DFT results

K₃BiF₆ (P2₁/c, monoclinic)
functional: DFT (r2SCAN)
Vzz(Bi): 4.98 ×10²¹ V/m²
EFG asymmetry (Bi): 0.40
modulus of the bismuth nuclear quadrupole coupling e²Qq/h: 50.8 MHz
highest zero-field quadrupole resonance frequency of the Bi nuclei: 8.36 MHz

CsTl₂WBr₈ (P2/m, monoclinic)
functional: r2SCAN+U+rVV10
Vzz(W): -19.0 ×10²¹ V/m²
EFG asymmetry (W): 0.19

MgRh₄Ga₃ (Pmmm, orthorhombic)
functional: DFT (r2SCAN)
Vzz(Mg): 0.57 ×10²¹ V/m²
EFG asymmetry (Mg): 0.86
modulus of the magnesium nuclear quadrupole coupling e²Qq/h: 2.76 MHz
highest zero-field quadrupole resonance frequency of the Mg nuclei: 0.748 MHz

SrSbSe2F (P4/nmm)
functional: r2SCAN+rVV10
Vzz(Sr): 3.17 ×10²¹ V/m²
EFG asymmetry (Sr): 0.00
modulus of the strontium nuclear quadrupole coupling e²Qq/h: 23.4 MHz
highest zero-field quadrupole resonance frequency of the Sr nuclei: 3.90 MHz
Vzz(Sb): -16.9 ×10²¹ V/m²
EFG asymmetry (Sb): 0.00

AgGa₅Te₈ (C2, monoclinic)
functional: r2SCAN+rVV10
Vzz(Ag): 1.26 ×10²¹ V/m²
EFG asymmetry (Ag): 0.44

HoIrSn (P-62m)
functional: DFT (r2SCAN)
Vzz(Sn): -4.10 ×10²¹ V/m²
EFG asymmetry (Sn): 0.94

Ba₅Si₂N₆ (C2/c, monoclinic)
functional: DFT (r2SCAN)
Vzz(Si): 3.05 ×10²¹ V/m²
EFG asymmetry (Si): 0.53

TlNpNbO₆ (P-31c, trigonal)
functional: r2SCAN+U
Vzz(Tl): -6.53 ×10²¹ V/m²
EFG asymmetry (Tl): 0.00
Vzz(Nb): 1.45 ×10²¹ V/m²
EFG asymmetry (Nb): 0.00
modulus of the niobium nuclear quadrupole coupling e²Qq/h: 11.2 MHz
highest zero-field quadrupole resonance frequency of the Nb nuclei: 1.87 MHz

IrSF (R3m, rhombohedral)
functional: r2SCAN+rVV10
Vzz(S): -12.1 ×10²¹ V/m²
EFG asymmetry (S): 0.00
modulus of the sulfur nuclear quadrupole coupling e²Qq/h: 20.2 MHz
highest zero-field quadrupole resonance frequency of the S nuclei: 10.1 MHz
Vzz(F): -3.17 ×10²¹ V/m²
EFG asymmetry (F): 0.00

ScPd6Ga2 (C2/m)
functional: DFT (r2SCAN)
Vzz(Sc): 1.74 ×10²¹ V/m²
EFG asymmetry (Sc): 0.38
modulus of the scandium nuclear quadrupole coupling e²Qq/h: 9.24 MHz
highest zero-field quadrupole resonance frequency of the Sc nuclei: 1.95 MHz
Vzz(Ga): -1.53 ×10²¹ V/m²
EFG asymmetry (Ga): 0.05

C₁₈H₂₄Au₂Cl₂N₈P₂ (P-1, triclinic)
functional: r2SCAN+rVV10
Vzz(P): -5.68 ×10²¹ V/m²
EFG asymmetry (P): 0.46
Vzz(Cl): 15.3 ×10²¹ V/m²
EFG asymmetry (Cl): 0.03
modulus of the chlorine nuclear quadrupole coupling e²Qq/h: 30.2 MHz
highest zero-field quadrupole resonance frequency of the Cl nuclei: 15.1 MHz

Li₃BaTcN₃ (R-3, rhombohedral)
functional: DFT (r2SCAN)
Vzz(Li): 0.118 ×10²¹ V/m²
EFG asymmetry (Li): 0.71
modulus of the lithium nuclear quadrupole coupling e²Qq/h: 0.114 MHz
highest zero-field quadrupole resonance frequency of the Li nuclei: 0.062 MHz
Vzz(Ba): -15.3 ×10²¹ V/m²
EFG asymmetry (Ba): 0.00

C₂H₆CsF₂Ga (C2/c, monoclinic)
functional: r2SCAN+rVV10
Vzz(Cs): 9.33 ×10²¹ V/m²
EFG asymmetry (Cs): 0.42
modulus of the cesium nuclear quadrupole coupling e²Qq/h: 0.774 MHz
highest zero-field quadrupole resonance frequency of the Cs nuclei: 0.163 MHz
Vzz(Ga): -20.0 ×10²¹ V/m²
EFG asymmetry (Ga): 0.49

CsInVBr₆ (P312, trigonal)
functional: r2SCAN+U+rVV10
Vzz(Br): -21.0 ×10²¹ V/m²
EFG asymmetry (Br): 0.91
modulus of the bromine nuclear quadrupole coupling e²Qq/h: 156 MHz
highest zero-field quadrupole resonance frequency of the Br nuclei: 88.3 MHz

Tm₅Ge₃C (P6₃/mcm, hexagonal)
functional: DFT (r2SCAN)
Vzz(Ge): 9.72 ×10²¹ V/m²
EFG asymmetry (Ge): 0.20
modulus of the germanium nuclear quadrupole coupling e²Qq/h: 46.1 MHz
highest zero-field quadrupole resonance frequency of the Ge nuclei: 7.65 MHz
Vzz(C): -1.18 ×10²¹ V/m²
EFG asymmetry (C): 0.00

Sc₂TeSe (P6₃/mmc, hexagonal)
functional: DFT (r2SCAN)
Vzz(Sc): -0.51 ×10²¹ V/m²
EFG asymmetry (Sc): 0.00
modulus of the scandium nuclear quadrupole coupling e²Qq/h: 2.73 MHz
highest zero-field quadrupole resonance frequency of the Sc nuclei: 0.584 MHz
Vzz(Te): 5.08 ×10²¹ V/m²
EFG asymmetry (Te): 0.00

Na₃GaCr₂Se₆ (C2/m, monoclinic)
functional: DFT (r2SCAN)
Vzz(Ga): 0.67 ×10²¹ V/m²
EFG asymmetry (Ga): 0.18
modulus of the gallium nuclear quadrupole coupling e²Qq/h: 2.75 MHz
highest zero-field quadrupole resonance frequency of the Ga nuclei: 1.38 MHz
Vzz(Cr): 0.66 ×10²¹ V/m²
EFG asymmetry (Cr): 0.07

LaFeSb2 (Pmma)
functional: DFT (r2SCAN)
Vzz(Fe): -2.45 ×10²¹ V/m²
EFG asymmetry (Fe): 0.54

KNb₄O₆ (P4/mmm, tetragonal)
functional: DFT (r2SCAN)
Vzz(K): 0.09 ×10²¹ V/m²
EFG asymmetry (K): 0.00
modulus of the potassium nuclear quadrupole coupling e²Qq/h: 0.126 MHz
highest zero-field quadrupole resonance frequency of the K nuclei: 0.063 MHz

Rb₃NbF₈ (P6₃mc, hexagonal)
functional: DFT (r2SCAN)
Vzz(Rb): -3.34 ×10²¹ V/m²
EFG asymmetry (Rb): 0.04
modulus of the rubidium nuclear quadrupole coupling e²Qq/h: 10.8 MHz
highest zero-field quadrupole resonance frequency of the Rb nuclei: 5.39 MHz
Vzz(Nb): -4.90 ×10²¹ V/m²
EFG asymmetry (Nb): 0.00

K₂EuNb₆F₁₈ (R-3, rhombohedral)
functional: DFT (r2SCAN)
Vzz(K): 0.92 ×10²¹ V/m²
EFG asymmetry (K): 0.00
modulus of the potassium nuclear quadrupole coupling e²Qq/h: 1.34 MHz
highest zero-field quadrupole resonance frequency of the K nuclei: 0.668 MHz
Vzz(Eu): -0.94 ×10²¹ V/m²
EFG asymmetry (Eu): 0.00

Sr₂CaMgSe₄ (P2/m, monoclinic)
functional: r2SCAN+rVV10
Vzz(Ca): 0.58 ×10²¹ V/m²
EFG asymmetry (Ca): 0.39
modulus of the calcium nuclear quadrupole coupling e²Qq/h: 0.577 MHz
highest zero-field quadrupole resonance frequency of the Ca nuclei: 0.122 MHz
Vzz(Mg): -0.148 ×10²¹ V/m²
EFG asymmetry (Mg): 0.73

HfPd5In2 (I4/mmm)
functional: DFT (r2SCAN)
Vzz(Hf): -2.49 ×10²¹ V/m²
EFG asymmetry (Hf): 0.00
modulus of the hafnium nuclear quadrupole coupling e²Qq/h: 203 MHz
highest zero-field quadrupole resonance frequency of the Hf nuclei: 43.5 MHz
Vzz(In): -6.38 ×10²¹ V/m²
EFG asymmetry (In): 0.00

Sr2Ir3PtSn4 (P-4m2)
functional: DFT (r2SCAN)
Vzz(Sr): 2.46 ×10²¹ V/m²
EFG asymmetry (Sr): 0.27
modulus of the strontium nuclear quadrupole coupling e²Qq/h: 18.2 MHz
highest zero-field quadrupole resonance frequency of the Sr nuclei: 3.01 MHz

CrO₃ (Pmc2₁, orthorhombic)
functional: r2SCAN+rVV10
Vzz(Cr): 5.51 ×10²¹ V/m²
EFG asymmetry (Cr): 0.08
modulus of the chromium nuclear quadrupole coupling e²Qq/h: 20.0 MHz
highest zero-field quadrupole resonance frequency of the Cr nuclei: 10.0 MHz

BaMg₂PtSi (I4mm, tetragonal)
functional: DFT (r2SCAN)
Vzz(Ba): 12.7 ×10²¹ V/m²
EFG asymmetry (Ba): 0.00
modulus of the barium nuclear quadrupole coupling e²Qq/h: 72.8 MHz
highest zero-field quadrupole resonance frequency of the Ba nuclei: 36.4 MHz
Vzz(Mg): 0.89 ×10²¹ V/m²
EFG asymmetry (Mg): 0.30

Rh₂PtSb (Immm, orthorhombic)
functional: DFT (r2SCAN)
Vzz(Rh): 1.26 ×10²¹ V/m²
EFG asymmetry (Rh): 0.20
Vzz(Sb): 13.8 ×10²¹ V/m²
EFG asymmetry (Sb): 0.34
modulus of the antimony nuclear quadrupole coupling e²Qq/h: 181 MHz
highest zero-field quadrupole resonance frequency of the Sb nuclei: 53.2 MHz

K₂NiPd₃F₁₂ (P1, triclinic)
functional: r2SCAN+U
Vzz(Ni): -3.18 ×10²¹ V/m²
EFG asymmetry (Ni): 0.43
modulus of the nickel nuclear quadrupole coupling e²Qq/h: 12.5 MHz
highest zero-field quadrupole resonance frequency of the Ni nuclei: 6.42 MHz

Ag₂InPaI₈ (P-1, triclinic)
functional: r2SCAN+rVV10
Vzz(Ag): -6.66 ×10²¹ V/m²
EFG asymmetry (Ag): 0.98
Vzz(In): -4.67 ×10²¹ V/m²
EFG asymmetry (In): 0.69
modulus of the indium nuclear quadrupole coupling e²Qq/h: 87.2 MHz
highest zero-field quadrupole resonance frequency of the In nuclei: 14.0 MHz

MgAu₄Al (C2/m, monoclinic)
functional: DFT (r2SCAN)
Vzz(Mg): 0.42 ×10²¹ V/m²
EFG asymmetry (Mg): 0.72
modulus of the magnesium nuclear quadrupole coupling e²Qq/h: 2.01 MHz
highest zero-field quadrupole resonance frequency of the Mg nuclei: 0.556 MHz
Vzz(Al): 0.93 ×10²¹ V/m²
EFG asymmetry (Al): 0.97

Cs2AcPuS4 (P2/m)
functional: r2SCAN+rVV10
Vzz(Ac): 18.8 ×10²¹ V/m²
EFG asymmetry (Ac): 0.38

Ba₂Pd₃ZnSn₄ (P-4m2, tetragonal)
functional: DFT (r2SCAN)
Vzz(Ba): 3.83 ×10²¹ V/m²
EFG asymmetry (Ba): 0.62
modulus of the barium nuclear quadrupole coupling e²Qq/h: 21.9 MHz
highest zero-field quadrupole resonance frequency of the Ba nuclei: 11.6 MHz
Vzz(Zn): -1.01 ×10²¹ V/m²
EFG asymmetry (Zn): 0.00